HSE06 hybrid DFT gives orthorhombic TmCsSiS4 (011) (P212121) (outermost layer S (out of 3 S), subsurface a half-occupied layer of Tm, S, Si, 2 S (out of 3 S) and Cs, from the bulk band edges) (remark: 4f levels left out) an electron affinity of 2.43 eV. r2SCAN with HSE06 band edges predicts that Tm incorporated on the Al sublattice in zinc-blende AlP (in the growth regime where the defect forms most readily) (remark: further charges may be stable) has a formation energy with Fermi level at valence band top (charge 0) of 2.10 eV and a formation energy with Fermi level at valence band top (charge -1) of 4.98 eV. r2SCAN meta-GGA predicts that the (301) surface of kyawthuite (BiSbO4) (C2/c) (ending in BiSbO4 over BiSbO4, from the bulk band edges) has an electron affinity of 4.56 eV. r2SCAN+rVV10 gives triclinic GaS2 (10-1) (P-1) (outermost layer S, subsurface Ga, from the bulk band edges) an electron affinity of 4.57 eV. HSE06 hybrid DFT gives Na incorporated on the Mg sublattice neighboring a vacancy on the Mg sublattice in rock-salt MgO a binding energy (positive if they attract) (Na_Mg(0) + v_Mg(+1) → Na_Mg–v_Mg(+1)) of 0.77 eV, a binding energy (positive if they attract) (Na_Mg(-1) + v_Mg(+1) → Na_Mg–v_Mg(0)) of 0.74 eV, a binding energy (positive if they attract) (Na_Mg(-1) + v_Mg(0) → Na_Mg–v_Mg(-1)) of 0.42 eV, a binding energy (positive if they attract) (Na_Mg(-1) + v_Mg(-1) → Na_Mg–v_Mg(-2)) of -0.18 eV and a binding energy (positive if they attract) (Na_Mg(-1) + v_Mg(-2) → Na_Mg–v_Mg(-3)) of -0.88 eV. r2SCAN meta-GGA predicts that molybdenum dissolved at low concentration in rock-salt TaC (Fm-3m) (remark: it replaces Ta; with a chemical potential of -1.38 eV for the replaced atom) has a heat of solution from its element of 0.03 eV. HSE06 hybrid DFT gives Mg incorporated on the Si sublattice neighboring the H interstitial in α-quartz SiO2 (remark: Mg_Si–H_i(-3) is lower with its parts further apart; the host may rearrange around Mg_Si–H_i(-3); Mg_Si–H_i(-3) may not be converged; shallow levels aren't counted) a lowest stable charge of -3 e. r2SCAN+rVV10 with HSE06 band edges gives vanadium incorporated on the Mg sublattice in tetragonal ordered Mg0.2Cd0.8Se (I-4) a unpaired electrons (charge +2) of 1, a unpaired electrons (charge +1) of 2 and a unpaired electrons (charge 0) of 3.